Within ωB97M-V/SMD//B3LYP-D4, the aqueous cleavage of the Hf-O bond of Hf(OH)3-OTi(OH)3 (a cluster model of doped or mixed HfO2) by acid hydrolysis with H3O⁺ (3 additional explicit water molecules, 1 M etchant, hydrolysis) (remark: this method missed its lab check; includes the metal's uptake of water; the metal may hold too few waters; forms with a further bridge, which can be much lower, were left out) is found to have an electronic energy of the Hf–O bond-breaking TS with respect to the isolated reactants of -102.3 kJ mol⁻¹.